Computed values

| compound | case | theory | remark | distance between the titanium solute and its closest oxygen neighbor [Å] | distance between the titanium solute and its closest ruthenium neighbor [Å] | Bader charge of the Ti solute [e] | atomic magnetic moment of the Ti solute, Hirshfeld partitioning [Bohr magnetons] | titanium solute atomic volume from Voronoi analysis [Å^3] |
|---|---|---|---|---|---|---|---|---|
| Ti substituting for Ru at the metastable form of the coincidence interface of RuAl(110) with O-terminated α-quartz SiO2(0001) | most stable site, one solute atom per 1.26 nm², matched at 10:6 surface cells, rotated by 0°, SiO2 strained by 1.1% and -1% | r2SCAN | an idealized interface, with no sites tried inside the SiO2; the partner has distorted; the clean interface may be only metastable; the host has moments that may be an artifact; the interface was relaxed in a higher electronic state | 1.95 | 2.46 | 1.67 | 0.01 | 14.3 |